[r²SCAN] trigonal KLiSnF6 (potassium lithium tin fluoride) in P-31c, 119Sn Mössbauer spectroscopy: δ_IS (Sn, rel. to CaSnO3 or SnO2) = -0.25 mm/s, Mössbauer quadrupole splitting of tin = -0.18 mm/s, EFG V_zz (Sn) = 2.12 ×10²¹ V/m², quadrupole asymmetry parameter for tin = 0.00
[r²SCAN] orthorhombic Sc4AlSnN (scandium aluminum tin nitride) in Cmcm, 119Sn Mössbauer spectroscopy: δ_IS (Sn, rel. to CaSnO3 or SnO2) = 1.77 mm/s, Mössbauer quadrupole splitting of tin = 0.33 mm/s, EFG V_zz (Sn) = -3.94 ×10²¹ V/m², quadrupole asymmetry parameter for tin = 0.08
[r²SCAN] orthorhombic CuMg3Sn2S8 (copper magnesium tin sulfide) in Imm2, 119Sn Mössbauer spectroscopy: δ_IS (Sn, rel. to CaSnO3 or SnO2) = 1.15 mm/s, Mössbauer quadrupole splitting of tin = 0.64 mm/s, EFG V_zz (Sn) = -7.72 ×10²¹ V/m², quadrupole asymmetry parameter for tin = 0.19
[r²SCAN] orthorhombic Sc-Mg-Ag-Sn compound ScMgAgSn in Pmmm, 119Sn Mössbauer spectroscopy: δ_IS (Sn, rel. to CaSnO3 or SnO2) = 1.90 mm/s, Mössbauer quadrupole splitting of tin = -1.69 mm/s, EFG V_zz (Sn) = 20.0 ×10²¹ V/m², quadrupole asymmetry parameter for tin = 0.33
[r2SCAN+rVV10] triclinic C11H18N2Sn in P-1, 119Sn Mössbauer spectroscopy: δ_IS (Sn, rel. to CaSnO3 or SnO2) = 1.02 mm/s, Mössbauer quadrupole splitting of tin = -1.86 mm/s, EFG V_zz (Sn) = 20.8 ×10²¹ V/m², quadrupole asymmetry parameter for tin = 0.71
[r²SCAN] monoclinic Ca-Ir-Sn compound Ca4IrSn in C2/c, 119Sn Mössbauer spectroscopy: δ_IS (Sn, rel. to CaSnO3 or SnO2) = 1.92 mm/s, Mössbauer quadrupole splitting of tin = -1.19 mm/s, EFG V_zz (Sn) = 14.4 ×10²¹ V/m², quadrupole asymmetry parameter for tin = 0.03
[r²SCAN] MgInGaSn in F-43m, 119Sn Mössbauer spectrum: δ_IS (Sn, rel. to CaSnO3 or SnO2) = 2.64 mm/s, Mössbauer quadrupole splitting of tin = 0.00 mm/s
[r²SCAN] monoclinic ordered RhSn0.5Ge0.5 in P2_1/c, 119Sn Mössbauer spectroscopy: δ_IS (Sn, rel. to CaSnO3 or SnO2) = 1.75 mm/s, Mössbauer quadrupole splitting of tin = -0.92 mm/s, EFG V_zz (Sn) = 9.74 ×10²¹ V/m², quadrupole asymmetry parameter for tin = 0.94
[r²SCAN] tetragonal V-Mo-Sn compound V2MoSn in P4/mmm, 119Sn Mössbauer spectroscopy: δ_IS (Sn, rel. to CaSnO3 or SnO2) = 1.52 mm/s, Mössbauer quadrupole splitting of tin = 0.85 mm/s, EFG V_zz (Sn) = -10.2 ×10²¹ V/m², quadrupole asymmetry parameter for tin = 0.00
[r²SCAN] hexagonal Ce-Cu-Sn compound CeCuSn in P6_3/mmc, 119Sn Mössbauer spectroscopy: δ_IS (Sn, rel. to CaSnO3 or SnO2) = 1.70 mm/s, Mössbauer quadrupole splitting of tin = 0.21 mm/s, EFG V_zz (Sn) = -2.50 ×10²¹ V/m², quadrupole asymmetry parameter for tin = 0.00
[r2SCAN+rVV10] orthorhombic SnS (tin sulfide) in Cmcm, 119Sn Mössbauer spectroscopy: δ_IS (Sn, rel. to CaSnO3 or SnO2) = 3.22 mm/s, Mössbauer quadrupole splitting of tin = 1.69 mm/s, EFG V_zz (Sn) = -18.6 ×10²¹ V/m², quadrupole asymmetry parameter for tin = 0.77
[r2SCAN+rVV10] monoclinic NaSn2SbBr8 in P2/m, 119Sn Mössbauer spectroscopy: δ_IS (Sn, rel. to CaSnO3 or SnO2) = 4.13 mm/s, Mössbauer quadrupole splitting of tin = 0.29 mm/s, EFG V_zz (Sn) = -3.31 ×10²¹ V/m², quadrupole asymmetry parameter for tin = 0.64
[r²SCAN] orthorhombic NaCuSnO3 (sodium copper tin oxide) in Pnma, 119Sn Mössbauer spectroscopy: δ_IS (Sn, rel. to CaSnO3 or SnO2) = 0.30 mm/s, Mössbauer quadrupole splitting of tin = -0.93 mm/s, EFG V_zz (Sn) = 9.94 ×10²¹ V/m², quadrupole asymmetry parameter for tin = 0.89
[r²SCAN] Mg6In12Sn in R-3m, 119Sn Mössbauer spectrum: δ_IS (Sn, rel. to CaSnO3 or SnO2) = 2.42 mm/s, Mössbauer quadrupole splitting of tin = 0.97 mm/s, EFG V_zz (Sn) = -11.7 ×10²¹ V/m², quadrupole asymmetry parameter for tin = 0.00
[r²SCAN] tetragonal Ti-Al-Sn compound Ti2AlSn in P4/mmm, 119Sn Mössbauer spectroscopy: δ_IS (Sn, rel. to CaSnO3 or SnO2) = 1.50 mm/s, Mössbauer quadrupole splitting of tin = 1.11 mm/s, EFG V_zz (Sn) = -13.4 ×10²¹ V/m², quadrupole asymmetry parameter for tin = 0.00
[r2SCAN+rVV10] trigonal TlSnVCl6 (thallium tin vanadium chloride) in P312, 119Sn Mössbauer spectroscopy: δ_IS (Sn, rel. to CaSnO3 or SnO2) = 4.21 mm/s, Mössbauer quadrupole splitting of tin = -0.30 mm/s, EFG V_zz (Sn) = 3.64 ×10²¹ V/m², quadrupole asymmetry parameter for tin = 0.00
[r²SCAN] Ca2Pt2Sn in Immm, 119Sn Mössbauer spectrum: δ_IS (Sn, rel. to CaSnO3 or SnO2) = 1.66 mm/s, Mössbauer quadrupole splitting of tin = 0.63 mm/s, EFG V_zz (Sn) = -7.09 ×10²¹ V/m², quadrupole asymmetry parameter for tin = 0.67
[r²SCAN] TiSnAs in P4/nmm, 119Sn Mössbauer spectrum: δ_IS (Sn, rel. to CaSnO3 or SnO2) = 2.66 mm/s, Mössbauer quadrupole splitting of tin = 1.72 mm/s, EFG V_zz (Sn) = -20.7 ×10²¹ V/m², quadrupole asymmetry parameter for tin = 0.00
[r²SCAN] hexagonal Y-Zn-Ga-Sn compound Y3ZnGa3Sn2 in P-62m, 119Sn Mössbauer spectroscopy: δ_IS (Sn, rel. to CaSnO3 or SnO2) = 1.85 mm/s, Mössbauer quadrupole splitting of tin = 1.31 mm/s, EFG V_zz (Sn) = -15.8 ×10²¹ V/m², quadrupole asymmetry parameter for tin = 0.00
[r²SCAN] Ba2Ag3Ga4Sn in P-4m2, 119Sn Mössbauer spectrum: δ_IS (Sn, rel. to CaSnO3 or SnO2) = 2.05 mm/s, Mössbauer quadrupole splitting of tin = 0.87 mm/s, EFG V_zz (Sn) = -10.5 ×10²¹ V/m², quadrupole asymmetry parameter for tin = 0.00
[r²SCAN] orthorhombic Mg-Au-Sn compound Mg5Au2Sn2 in Cmce, 119Sn Mössbauer spectroscopy: δ_IS (Sn, rel. to CaSnO3 or SnO2) = 2.43 mm/s, Mössbauer quadrupole splitting of tin = -0.80 mm/s, EFG V_zz (Sn) = 8.65 ×10²¹ V/m², quadrupole asymmetry parameter for tin = 0.88
[r²SCAN] tetragonal Pd-Ga-Sn compound Pd14GaSn in P4/mmm, 119Sn Mössbauer spectroscopy: δ_IS (Sn, rel. to CaSnO3 or SnO2) = 1.43 mm/s, Mössbauer quadrupole splitting of tin = 0.22 mm/s, EFG V_zz (Sn) = -2.62 ×10²¹ V/m², quadrupole asymmetry parameter for tin = 0.00
[r²SCAN] rhombohedral Cr3SnS8 (chromium tin sulfide) in R-3m, 119Sn Mössbauer spectroscopy: δ_IS (Sn, rel. to CaSnO3 or SnO2) = 1.31 mm/s, Mössbauer quadrupole splitting of tin = 0.36 mm/s, EFG V_zz (Sn) = -4.30 ×10²¹ V/m², quadrupole asymmetry parameter for tin = 0.00
[r²SCAN] orthorhombic La-Mg-Sn compound LaMg5Sn2 in Immm, 119Sn Mössbauer spectroscopy: δ_IS (Sn, rel. to CaSnO3 or SnO2) = 1.93 mm/s, Mössbauer quadrupole splitting of tin = -0.55 mm/s, EFG V_zz (Sn) = 6.38 ×10²¹ V/m², quadrupole asymmetry parameter for tin = 0.46
[r²SCAN] CuInSn in C2/m, 119Sn Mössbauer spectrum: δ_IS (Sn, rel. to CaSnO3 or SnO2) = 2.43 mm/s, Mössbauer quadrupole splitting of tin = 0.85 mm/s, EFG V_zz (Sn) = -10.1 ×10²¹ V/m², quadrupole asymmetry parameter for tin = 0.31
[r²SCAN] Bi2CuSnS5 in Cmc21, 119Sn Mössbauer spectrum: δ_IS (Sn, rel. to CaSnO3 or SnO2) = 2.79 mm/s, Mössbauer quadrupole splitting of tin = -0.27 mm/s, EFG V_zz (Sn) = 3.22 ×10²¹ V/m², quadrupole asymmetry parameter for tin = 0.36
[r²SCAN] monoclinic K3Sn(CO3)(PO4) in P2_1/m, 119Sn Mössbauer spectroscopy: δ_IS (Sn, rel. to CaSnO3 or SnO2) = 3.14 mm/s, Mössbauer quadrupole splitting of tin = 1.95 mm/s, EFG V_zz (Sn) = -23.5 ×10²¹ V/m², quadrupole asymmetry parameter for tin = 0.08
[r²SCAN] orthorhombic Ca7SnN6 (calcium tin nitride) in Ibam, 119Sn Mössbauer spectroscopy: δ_IS (Sn, rel. to CaSnO3 or SnO2) = 0.96 mm/s, Mössbauer quadrupole splitting of tin = -0.92 mm/s, EFG V_zz (Sn) = 11.0 ×10²¹ V/m², quadrupole asymmetry parameter for tin = 0.26
[r2SCAN+rVV10] tetragonal K2Y4Sn2S11 (potassium yttrium tin sulfide) in P4/ncc, 119Sn Mössbauer spectroscopy: δ_IS (Sn, rel. to CaSnO3 or SnO2) = 1.32 mm/s, Mössbauer quadrupole splitting of tin = -0.65 mm/s, EFG V_zz (Sn) = 7.39 ×10²¹ V/m², quadrupole asymmetry parameter for tin = 0.62
[r²SCAN] orthorhombic Nb-Cu-Sn compound NbCuSn in Pnma, 119Sn Mössbauer spectroscopy: δ_IS (Sn, rel. to CaSnO3 or SnO2) = 1.48 mm/s, Mössbauer quadrupole splitting of tin = -0.80 mm/s, EFG V_zz (Sn) = 9.35 ×10²¹ V/m², quadrupole asymmetry parameter for tin = 0.47
[r²SCAN] Zr5SnP2 in I4/mcm, 119Sn Mössbauer spectrum: δ_IS (Sn, rel. to CaSnO3 or SnO2) = 1.60 mm/s, Mössbauer quadrupole splitting of tin = -0.24 mm/s, EFG V_zz (Sn) = 2.92 ×10²¹ V/m², quadrupole asymmetry parameter for tin = 0.00
[r²SCAN] tetragonal Ca2Pd3SnGe4 (calcium palladium tin germanide) in P-4m2, 119Sn Mössbauer spectroscopy: δ_IS (Sn, rel. to CaSnO3 or SnO2) = 1.77 mm/s, Mössbauer quadrupole splitting of tin = 0.55 mm/s, EFG V_zz (Sn) = -6.61 ×10²¹ V/m², quadrupole asymmetry parameter for tin = 0.00